Computed values

Q: What does r2SCAN disordered spins give for MnCoAl5 (P4/mmm) (transition: Curie)?
A: The mean-field T_C from the disordered local moment (DLM) state is 519 K.